Simulation summary

1. Si(100)-(2×1):H with one H per dimer atom, reaction Ru(tmm)(CO)3 → Ru(tmm)(CO)2* + CO (Ru(tmm)(CO)3 = tricarbonyl(trimethylenemethane)ruthenium) at a full inhibitor layer of butylphosphonic acid (bound by BuPO3H2 + H* → PC4H10O3* + H2; 5.1 per nm²), less one molecule per cell,, 1.18 nm² cell: optB88-vdW//r²SCAN+rVV10 (remark: not checked against measurements; from a constrained structure, not a true saddle) transition-state energy relative to the separated reactants 5.43 eV, activation barrier from the adsorbed state 6.22 eV, transition-state energy difference between the inhibited and uninhibited surfaces (inhibited − uninhibited, each at its best site) 4.36 eV
2. amorphous HfO2 with 6.7 OH per nm², reaction O-H* + SiMe2(nBu)(NMe2) → O-SiMe2(nBu)* + HNMe2 (SiMe2(nBu)(NMe2) = butyl(dimethylamino)dimethylsilane), 1.19 nm² cell, gas at 10 Pa: transition-state theory on HSE06-D3(BJ)//r²SCAN+rVV10 (remark: r2SCAN+rVV10 missed its lab check on sticking probabilities; crowded by its periodic images; one patch of a glass that a learned potential made) Arrhenius parameter Ea for the rate constant from the adsorbed state at 250 °C 1.25 eV, log k (base 10, k in s⁻¹) for the surface reaction from the adsorbed state at 250 °C -0.1
3. clean (111) facet of Cu, reaction RuO4 → RuO4* (between the inhibitors) at a full inhibitor layer of butanoic acid (bound by nPrCOOH → C4H7O2* + ½ H2; 6.1 per nm²), less one molecule per cell,, 1.48 nm² cell, gas at 10 Pa: transition-state theory on rev-vdW-DF2//r²SCAN+rVV10 (remark: not checked against measurements; from a constrained structure, not a true saddle; the adsorbed precursor is ionized, so this holds only at about one per cell; the inhibitors move aside, over an unknown barrier; the top may be a constrained point on the way into the layer; with estimated vibrations) Arrhenius parameter Ea for the rate constant from the adsorbed state at 250 °C 0.33 eV, log k (base 10, k in s⁻¹) for the surface reaction from the adsorbed state at 250 °C 8.9
4. amorphous InGaZnO4 of low density (5.53 g/cm³), O atom (bonded to 3 In; 3.61 Å from the defect) at interstitial H (charge -1; as a hydroxyl; nearest metals Ga at 2.4 Å, Zn at 2.5 Å, Zn at 2.5 Å, Zn at 2.9 Å and Ga at 3.1 Å): HSE06 on r²SCAN geometries (remark: such values missed their lab check; a learned potential made the glass; it may ionize in a larger cell; metals trap two of the electrons, and in HSE06 such forms are almost never as stable as charge +1; includes a lasting rearrangement of the glass) ¹⁷O QCC (C_Q) 3.66 MHz
5. OH-covered Mo(110), 1.12 nm² cell: optB88-vdW//rev-vdW-DF2 adsorbate formation energy averaged over the layer, 0.9 nm⁻², with chemical potentials set by H2O(g) and H2(g) -1.47 eV, adsorbate formation energy averaged over the layer, 2.7 nm⁻², with chemical potentials set by H2O(g) and H2(g) -1.48 eV, adsorbate formation energy averaged over the layer, 5.3 nm⁻², with chemical potentials set by H2O(g) and H2(g) -1.42 eV, adsorbate formation energy averaged over the layer, 8.0 nm⁻², with chemical potentials set by H2O(g) and H2(g) -1.39 eV, adsorbate formation energy averaged over the layer, 10.7 nm⁻², with chemical potentials set by H2O(g) and H2(g) -1.38 eV, adsorbate formation energy averaged over the layer, 14.3 nm⁻², with chemical potentials set by H2O(g) and H2(g) -1.26 eV
6. uncovered (110) face of tungsten, O atom (bonded to Ru) of intact adsorbed RuO4, coverage 0.88 per nm²: r²SCAN ΔSCF on r²SCAN+rVV10 geometries (remark: its lab check passed, but had no case like this; partly dissociated, with a bond stretched by over 18%; at best metastable, as a reacted form is lower; a charge-transfer final state, so the main line may lie higher) binding energy Eb of the oxygen 1s level with respect to the Fermi energy after calibration to one experimental line 530.01 eV
7. alpha-quartz SiO2 [P3221], interstitial O next to interstitial O, charge +1, spin 1/2, about C2 symmetry, nucleus: Si with 4 O at 1.59 to 1.64 Å, 2.83 Å from the atom with the most spin, mean of 2 alike: HSE Voronoi spin population of the atom 0.000 electrons
8. free pair of neutral beryllium and tellurium atoms, lowest electronic state found: scalar-relativistic r²SCAN E(HOMO) at a distance of 0.4 Å -5.23 eV, E(HOMO) at a distance of 0.45 Å -5.52 eV, E(HOMO) at a distance of 0.5 Å -7.76 eV, E(HOMO) at a distance of 0.6 Å -8.01 eV, E(HOMO) at a distance of 0.7 Å -7.76 eV, E(HOMO) at a distance of 0.8 Å -7.16 eV